Computed values

When C12H14Cl2N2Zn (space group C2/c, monoclinic) is calculated with hybrid DFT (HSE06), the computed band gap is 4.89 eV.
We ran DFT (r2SCAN) on SrIrSn2 (space group Cmcm, orthorhombic) and found that its volume is 24.4 Å³ per atom.
When NaNpO2(AsO4) (space group P-1, triclinic) is calculated with DFT (r2SCAN), the magnetisation is 0.082 T.
When Y2RhAl3 (space group P6_3/mmc, hexagonal) is calculated with DFT (r2SCAN), the reflectance (450 nm) is 43 %, the reflectance (550 nm) is 55 %, the reflectance (633 nm) is 52 % and the reflectance (650 nm) is 51 %.
We ran DFT (r2SCAN) on Rb2ZnCl2F2 (space group I4/mmm, tetragonal) and found that its distance to the next valence band is 0.14 eV.
When LiBaErS3 (space group Cmcm, orthorhombic) is calculated with DFT (r2SCAN), the electrons per atom (filled shells, Ba 5p) is 6.0, the band centre from the valence band top (filled shells, Ba 5p) is -12.02 eV, the electrons per atom (filled shells, Er 5d) is 1.9, the electrons per atom (filled shells, S 3p) is 5.1 and the band centre from the valence band top (filled shells, S 3p) is -1.57 eV.
We ran DFT (r2SCAN) on Zr2Ni3 (space group Fdd2, orthorhombic) and found that its absorption of a small sphere in water (400 to 700 nm) is 12 μm²/μm³ and its absorption of a small sphere in water (700 to 1350 nm) is 4.2 μm²/μm³.
We ran r2SCAN+U on ZnMnTi(PO4)3 (space group Cc) and found that its mean Bader charge (Zn) is 1.48 e, its mean Bader charge (Mn) is 1.98 e, its mean Bader charge (Ti) is 2.48 e, its mean Bader charge (P) is 3.90 e and its mean Bader charge (O) is -1.47 e.
We ran DFT (r2SCAN) on SrLa8Ir5 (space group C2/m, monoclinic) and found that its electrons per atom (filled shells, La 5d) is 2.1, its band centre from the Fermi level (filled shells, La 5d) is -2.25 eV, its electrons per atom (filled shells, La 4f) is 0.2, its band centre from the Fermi level (filled shells, La 4f) is -2.26 eV, its electrons per atom (filled shells, Ir 5d) is 8.0 and its band centre from the Fermi level (filled shells, Ir 5d) is -2.60 eV.
When high-pressure clinoenstatite (MgSiO3) is calculated with DFT (r2SCAN), the mean Bader charge (Mg) is 1.77 e, the mean Bader charge (Si) is 3.32 e and the mean Bader charge (O) is -1.70 e.
We ran DFT (r2SCAN) on Ti3NbAl2C2 (space group P3m1, trigonal) and found that its interband ε2 (0.5 eV) is 38, its interband ε2 (0.75 eV) is 34, its interband ε2 (1 eV) is 31, its interband ε2 (1.25 eV) is 25, its interband ε2 (1.5 eV) is 20 and its interband ε2 (2 eV) is 15.
When GdPt2InSi (space group P4/nmm, tetragonal) is calculated with DFT (r2SCAN), the quadrupole coupling size (In) is 98.5 MHz, the highest NQR line (In) is 16.4 MHz, the field gradient Vzz (Si) is -1.85 ×10²¹ V/m² and the field gradient's asymmetry (Si) is 0.00.
When CuInZrSeS2 (space group Cmcm, orthorhombic) is calculated with DFT (r2SCAN), the distance to the next valence band is 0.00 eV.
We ran r2SCAN+rVV10 on C16H20F12O4 (space group P-1) and found that its hole mass (along a) is 15 m_e.
We ran r2SCAN+U on Co3OF5 (space group Pmn2_1, orthorhombic) and found that its hole mass (along b) is 8.8 m_e, its hole mass (along c) is 37 m_e and its hole mass (along a) is 48 m_e.
We ran DFT (r2SCAN) on Ti3NbCo (space group C2/m, monoclinic) and found that its quadrupole coupling size (Co) is 14.2 MHz and its highest NQR line (Co) is 2.72 MHz.
When ordered SrMg0.8Zn0.2 (space group P4/mmm, tetragonal) is calculated with DFT (r2SCAN), the interband ε2 (3 eV) is 5.0 and the interband ε2 (5 eV) is 1.8.
When Y4PtS2 (space group Cmcm) is calculated with DFT (r2SCAN), the states at the Fermi level per eV per atom of its element (Y 4d) is 0.62, the states at the Fermi level per eV per atom of its element (Pt 5d) is 0.14 and the states at the Fermi level per eV per atom of its element (S 3p) is 0.057.
When CaLaRh2Al (space group Imm2, orthorhombic) is calculated with DFT (r2SCAN), the interband ε2 (0.5 eV) is 46, the interband ε2 (0.75 eV) is 42, the interband ε2 (1 eV) is 34, the interband ε2 (1.25 eV) is 29, the interband ε2 (1.5 eV) is 21 and the interband ε2 (2 eV) is 13.
When C2H6ClN5O4 (space group P-1, triclinic) is calculated with r2SCAN+rVV10, the mean Bader basin volume (C) is 4.5 Å³, the mean Bader basin volume (H) is 2.7 Å³, the mean Bader basin volume (O) is 16.2 Å³, the mean Bader basin volume (N) is 14.4 Å³ and the mean Bader basin volume (Cl) is 5.3 Å³.
We ran r2SCAN+rVV10 on Hf2TaSe6 (space group C2/m) and found that its shear modulus is 20.7 GPa, its Young's modulus is 52.4 GPa, its Poisson ratio is 0.26, its density is 7.60 g/cm³, its hydrostatic bulk modulus is 30.5 GPa and its universal anisotropy index is 7.5.
We ran DFT (r2SCAN) on AgAl(SeO4)2 (space group P-3, trigonal) and found that its shear modulus is 26.8 GPa, its Young's modulus is 66.0 GPa, its Poisson ratio is 0.23, its density is 4.65 g/cm³, its hydrostatic bulk modulus is 36.1 GPa and its universal anisotropy index is 2.0.
When MgSc3Zr2N6 (space group C2/m, monoclinic) is calculated with DFT (r2SCAN), the nearest neighbours (Zr–N) is 2.17 Å, the nearest neighbours (Sc–N) is 2.22 Å and the nearest neighbours (Mg–N) is 2.26 Å.
We ran DFT (r2SCAN) on YbPdCu4 (space group F-43m, cubic) and found that its colour CIELAB (L*) is 81, its colour CIELAB (a*) is -2, its colour CIELAB (b*) is 6 and its colour CIELAB (C*) is 6.